First-principles data

monoclinic HfO2 [P21/c], S on O's site, on the O site with 3 Hf neighbours at a mean 2.08 Å, net spin 0 μB at charge +6 and 1 μB at charge +5, in a metastable form at charge +5; HISS (remark: it has rearranged away from the named sites; the same atoms are lower as another defect; one charge is never the lowest (negative U); an unsure charge correction; the carrier changes its orbital on the way; the host also self-traps holes; such barriers missed their lab check, and real ones can be far lower); classical capture barrier from the configuration-coordinate curves (hole capture at charge +5): 0.03 eV; Marcus capture barrier (hole capture at charge +5): 0.14 eV